{"compound": "Si9Ge3N16", "space_group": "P1", "system": "neutral N vacancy (site 3 of 16), 28-atom cell", "method": "PBE", "M_tot per cell [μB]": 1, "maximum local spin moment [μB]": 0.093}
{"compound": "Hf2TiS3Se3", "space_group": "P3m1", "system": "Bi atom occupying a S lattice site (site 3 of 3), 1 in 12", "method": "r²SCAN+rVV10", "remark": "doubtful: the moment doesn't fit the electron count, so bands are partly filled on this k-mesh", "M_tot per cell [μB]": 0.556, "maximum local spin moment [μB]": 0.147}
{"compound": "Zn3S2Se", "space_group": "Cm", "system": "Sb substituting for S (site 1 of 4), 8.33% Sb", "method": "PBEsol", "M_tot per cell [μB]": 0.932, "maximum local spin moment [μB]": 0.194}
{"compound": "MoCr2Si6", "space_group": "C222", "system": "Ta atom occupying a Mo lattice site, 1 in 4", "method": "mBJ", "remark": "doubtful: the moment doesn't fit the electron count, so bands are partly filled on this k-mesh", "M_tot per cell [μB]": 0.710, "maximum local spin moment [μB]": 0.137}
{"compound": "M'-type YTaO4", "system": "neutral Y vacancy, 24-atom cell", "method": "PBEsol", "M_tot per cell [μB]": 3, "maximum local spin moment [μB]": 0.557}
{"compound": "rhombohedral LaOF", "system": "neutral La vacancy, 24-atom cell", "method": "r2SCAN", "M_tot per cell [μB]": 3, "maximum local spin moment [μB]": 0.774}
{"compound": "CdHgZnS3", "space_group": "P3m1", "system": "neutral Hg vacancy (site 2 of 2), 36-atom cell", "method": "PBEsol+D3(BJ)", "remark": "doubtful: the moment doesn't fit the electron count, so bands are partly filled on this k-mesh", "M_tot per cell [μB]": 0.878, "maximum local spin moment [μB]": 0.190}
{"compound": "BaH2", "space_group": "Fm-3m", "system": "K atom occupying a Ba lattice site, 1 in 16", "method": "PBEsol", "remark": "doubtful: the moment doesn't fit the electron count, so bands are partly filled on this k-mesh", "M_tot per cell [μB]": 0.733, "maximum local spin moment [μB]": 0.011}
{"compound": "Sn3GeO8", "space_group": "Pmmm", "system": "P atom occupying an O lattice site (site 1 of 4), 1 in 16", "method": "PBE", "M_tot per cell [μB]": 1.042, "maximum local spin moment [μB]": 0.314}
{"compound": "GeSiO4", "space_group": "C222_1", "system": "Al atom occupying a Ge lattice site, 1 in 4", "method": "PBEsol", "M_tot per cell [μB]": 1, "maximum local spin moment [μB]": 0.142}
{"compound": "CoNiB", "space_group": "Fmmm", "system": "neutral B vacancy, under -2.4% of biaxial strain in the (100) plane ({001} on the underlying tetragonal axes), 24-atom cell", "method": "PBEsol", "remark": "doubtful", "M_tot per cell [μB]": 6.861}
{"compound": "Sr2GaVO6", "space_group": "Fm-3m", "system": "neutral Ga vacancy, 40-atom cell", "method": "PBEsol", "remark": "doubtful: the moment doesn't fit the electron count, so bands are partly filled on this k-mesh", "M_tot per cell [μB]": 2.334, "maximum local spin moment [μB]": 0.222}
{"compound": "γ-LiAlO2", "system": "neutral Al self-interstitial, 32-atom cell", "method": "r2SCAN", "M_tot per cell [μB]": 1, "maximum local spin moment [μB]": 0.055}
{"compound": "YLuO3", "space_group": "P3m1", "system": "Zr atom occupying a Lu lattice site (site 1 of 3), 16.7% Zr", "method": "PBE", "remark": "doubtful: the moment doesn't fit the electron count, so bands are partly filled on this k-mesh", "M_tot per cell [μB]": 0.889, "maximum local spin moment [μB]": 0.493}
{"compound": "Co2NiAl3", "space_group": "P-3m1", "system": "neutral Co-on-Al antisite (next to 6 Co and 2 Ni), 36-atom cell", "method": "PBE", "remark": "doubtful", "M_tot per cell [μB]": 9.422}
{"compound": "rock-salt ZnO", "space_group": "Fm-3m", "system": "neutral Zn vacancy, 54-atom cell", "method": "PBEsol", "remark": "doubtful: the moment doesn't fit the electron count, so bands are partly filled on this k-mesh", "M_tot per cell [μB]": 1.728, "maximum local spin moment [μB]": 0.065}